At the HSE06 hybrid DFT level, an O vacancy (charge +1; the missing O was bonded to 2 Ga and 2 Zn; nearest metals Ga at 1.7 Å, Zn at 2.1 Å, Zn at 2.3 Å, Ga at 2.6 Å and Zn at 3.5 Å) in amorphous InGaZnO4 of low density (5.24 g/cm³) (remark: not checked against measurements; a learned potential made the glass; the structure isn't a minimum in HSE06) shows an energy with respect to the mean of the two adjacent charge states (positive means this state is never stable) of 1.28 eV.
According to PBE0-D3(BJ)//ωB97X-D3(BJ), gaseous IrCl2(NH2) (name: amidodichloroiridium) has a ΔE(singlet → triplet) excluding zero-point energy of 0.34 eV.
At the DD-PBE0 level, oxygen interstitial (O_i) in a-In-Ga-Zn-O with In:Ga:Zn = 2:1:3 (at a site where it rests at charge 0 as a peroxide ion, with O bonded to In at 2.15 Å, In at 2.27 Å, and O bonded to Zn at 1.93 Å, Zn at 2.07 Å, Fermi level at the conduction band minimum, against ½O2) (remark: a learned potential made the glass; not checked against measurements, and a related check on crystals missed; a single hole may be bound too weakly; one site in one model) shows a charged-state formation energy (q = -1) of 0.18 eV.
At the PBEsol ΔSCF on HSE06 geometries level, an N atom (bonded to 2 Si at 1.66 to 1.68 Å with an angle of 88°; 0.0 Å from the defect's centre; 1.3 Å into the amorphous Si3N4 from the interface) at an N dangling bond (backed by two Si) (charge -1; 1.3 Å into the amorphous Si3N4 from the interface) in a stack of SiO2 on Si3N4 (model 2) (remark: atoms' shifts narrowly missed their lab check; one small model of the interface) shows a N 1s BE shift vs. the same atom without the defect of -2.64 eV, a N 1s binding-energy shift excluding final-state screening, vs. the same atom with no defect of -2.11 eV and a final-state (screening) contribution to the N 1s binding energy shift relative to the same atom in the defect-free structure of -0.53 eV.